cubic CdY3N (space group Pm-3m) / HSEsol / B0: 92 GPa
tetragonal Pt2CdCu (space group P4mm) / DFT-r2SCAN / density of states within about 0.2 eV of the Fermi energy: 0.439 states/eV per atom / ⟨vF⟩: 7.455 10⁵ m/s / directionally averaged bare plasma frequency: 6.635 eV / intraband plasma frequency ωp (E ∥ ab): 6.979 eV / unscreened plasma frequency along c: 5.886 eV / (ρλ)_avg over directions: 8.754 10⁻¹⁶ Ω m²
rhombohedral Pb2ZnSnSe4 (space group R-3m) / DFT-r2SCAN / formation energy per atom: -0.53 eV/atom
trigonal TiWSe2Te2 (space group P3m1) / DFT-r2SCAN (remark: doubtful: it includes the strain energy of another functional's geometry) / formation energy per atom: -0.62 eV/atom
Zr4Ga2CN (space group P-3m1) / HSE12s / calculated VBM–CBM gap: 0.00 eV
tetragonal Pd5Cd (space group P4/mmm) / optB88-vdW / density of states within about 0.2 eV of the Fermi energy: 1.338 states/eV per atom
1T-VSe2 (space group P-3m1), +1% uniaxial strain along [0001] / DFT (LDA) (remark: doubtful) / strain-induced change in total energy: 0.030 meV/atom / tension-positive uniaxial stress: 0.343 GPa
orthorhombic Ta3Al5 (space group Cmmm) / revTPSS (remark: doubtful: it includes the strain energy of another functional's geometry) / formation energy per atom: -0.22 eV/atom
orthorhombic SrCaAuAg (space group Amm2) / DFT-r2SCAN / calculated VBM–CBM gap: 0.00 eV
monoclinic Ir2SbAsSe2 (space group P21) / DFT-r2SCAN / density ρ: 10.77 g/cm^3 / mean nearest-neighbour (NN) spacing: 2.507 Å / lattice parameter along the a axis: 6.106 Å / lattice parameter b: 6.105 Å / c-axis lattice parameter: 6.114 Å / conventional-cell β: 91.25 °
tetragonal La2PtMgN (space group P4/mmm) / MS-B86bl / density of states within about 0.2 eV of the Fermi energy: 0.486 states/eV per atom
VRh7 (space group Fm-3m) / DFT-r2SCAN (remark: without LO-TO splitting) / top zone-centre optical mode: 260 cm-1
Y3Sc3CuSi2 (space group P-62m) / DFT-PBEsol / elastic tensor component C44: 54.17 GPa / Poisson's ratio from the Hill-averaged bulk and shear moduli: 0.305 / polycrystalline longitudinal sound velocity: 5.265 km/s / vt (polycrystal): 2.788 km/s / Debye temperature derived from elastic moduli: 332.4 K
tetragonal AlNbO4 (space group I-4m2), +1% biaxial strain in the (001) plane / M08-HX / calculated VBM–CBM gap: 6.17 eV
tetragonal Sc2Sn (space group I4/mmm) / DFT-PBEsol / density of states within about 0.2 eV of the Fermi energy: 1.695 states/eV per atom / ⟨vF⟩: 2.210 10⁵ m/s
A15 V3Ir / SevenNet-0 (machine-learned potential) (remark: without LO-TO splitting) / top zone-centre optical mode: 185 cm-1